Computed values

trigonal CaZn<sub>5</sub>Te<sub>6</sub> [P-31m, trigonal] by TM (remark: doubtful: the cell and its end members may not have kept one structure) -> energy of mixing from CaTe and ZnTe in the P63/mmc structure 51.19 meV/atom